Calculated properties

Li2TlYO4 in I-4m2; r²SCAN; energy of formation: -2.18 eV/atom
NaPS2 in C2/c; r²SCAN; volume: 24.0 Å³/atom
LaPt2Hg2 in I4/mmm; r²SCAN; energy of formation: -0.65 eV/atom
KNa(IO3)2 in P21; r²SCAN; largest coupling of a longitudinal thickness vibration: 2.8 %; largest longitudinal piezoelectric stress coefficient: 0.26 C/m²; largest transverse coefficient e31,f of a clamped film: 0.42 C/m²; largest harvesting figure e31,f²/ε: 1.8 GPa; hydrostatic piezoelectric coefficient: 4.1 pC/N; least principal strain coefficient in a field along the polar axis: -3.1 pC/N
Li3B2 in P6_3/mmc; r2SCAN+rVV10; energy of formation: -0.13 eV/atom
BaSbO3 in R-3; r2SCAN+rVV10; lowest optical vibration at Γ: 17 cm⁻¹; highest vibration at Γ, with the longitudinal shift: 613 cm⁻¹; mean frequency of the polar vibrations: 139 cm⁻¹
AgInI2 in I4/mcm; r2SCAN+rVV10; energy of formation: -0.39 eV/atom
NaRh2O4H in P-3m1; r²SCAN; highest vibration at Γ, without the longitudinal shift: 1374 cm⁻¹; frequency of the strongest infrared line: 1261 cm⁻¹; share of the strongest infrared line in the strength of all: 66 %; strength of the strongest infrared line: 7089 km/mol per formula unit; strength per volume of all the infrared lines: 135.64 km/mol per Å³
NaBeAs in P-6m2; HSE06; computed band gap: 1.01 eV
ordered Mg0.5Zn0.5Se in I-42d; r2SCAN+rVV10; static permittivity behind the polarons: 7.9
Tl3BO3 in P6_3/m; r²SCAN; density: 7.94 g/cm³; energy above competing phases: -44 meV/atom; cohesive energy: 4.45 eV/atom
Mn4AsP3 in Pm; r²SCAN; density: 5.73 g/cm³; energy above competing phases: 35 meV/atom; cohesive energy: 3.74 eV/atom; states at Fermi level: 0.38 per eV per atom
LaNi4Al in Cmmm; r²SCAN; density: 7.58 g/cm³; energy above competing phases: -17 meV/atom; cohesive energy: 4.76 eV/atom; states at Fermi level: 0.37 per eV per atom
K2PdSe2 in Immm; optB86b-vdW; volume: 26.6 Å³/atom
SrPt2Sb2 in P4/nmm; r²SCAN; volume: 23.4 Å³/atom
CdHSBr in P63mc; HSE06+D3; net moment: 0.00 μB/atom
PbBiTe in P-3m1; r2SCAN+rVV10; energy of formation: -0.20 eV/atom
YSiH in Cmcm; r²SCAN; density: 4.33 g/cm³; energy above competing phases: -43 meV/atom; states at Fermi level: 0.12 per eV per atom
CaGa2O4 in Fd-3m; HSE06; energy of formation: -2.22 eV/atom
perovskite BaZrS3 in Pnma; r2SCAN+rVV10; hole mass in the heaviest direction: 1.82 mₑ; holes' distance to the next band at their edge: 0.03 eV; electrons' least distance to the next band, among the states near their edge: 0.02 eV; holes' least distance to the next band, among the states near their edge: 0.00 eV; distance from the electrons' edge to the other spin's: 0.00 eV; distance from the holes' edge to the other spin's: 0.00 eV
Li2Hg2Al in I4mm; GGA-PBEsol; net moment: 0.00 μB/atom
KTaSiS5 in P1; r2SCAN+rVV10; energy of formation: -1.13 eV/atom
BaPtH6 in R-3m, temperature: 600, doping: 21; a relaxation time of 10 fs in r2SCAN with spin-orbit coupling; peak power factor with electrons at 600 K for 10 fs: 55.8 μW/(cm K²); peak power factor with holes at 600 K for 10 fs: 33.5 μW/(cm K²)
Zr2CTe2 in R-3m; phonons alone in r2SCAN, at 300 K; mean free path of electrons at 300 K in r2SCAN: 2.0 nm
Y3Ge3H2 in Cmcm; r2SCAN+rVV10; volume: 17.2 Å³/atom
ZnTlAs in P6_3/mmc; r²SCAN; energy of formation: -0.16 eV/atom
Ba2MgSi in P4/mmm; r²SCAN; density: 3.66 g/cm³; cohesive energy: 2.93 eV/atom; states at Fermi level: 0.424 per eV per atom
Hg3Zn2(CN)4Cl2 in Cm; r²SCAN; energy of formation: -0.01 eV/atom
K3SnS3 in C2/m; HSE06; computed band gap: 3.17 eV
ScHfCuZn in F-43m; GGA-PBEsol; density: 8.58 g/cm³; states at Fermi level: 1.16 per eV per atom
Na4AlGe in P4/nmm; r²SCAN; net moment: 0.00 μB/atom
Li2MgAu3 in P-3m1, element: Au; a learned potential, harmonic, on a structure that the potential relaxed and DFT didn't; lowest optical phonon at Γ (negative if imaginary) by a learned potential: 56 cm⁻¹; highest phonon at Γ without the LO shift by a learned potential: 382 cm⁻¹; lowest phonon among the waves that double the cell (negative if imaginary) by a learned potential: 31 cm⁻¹; most imaginary phonon (negative, or 0 if there is none) by a learned potential: 0 cm⁻¹; top of the phonon spectrum by a learned potential: 388 cm⁻¹; mean phonon frequency by a learned potential: 194 cm⁻¹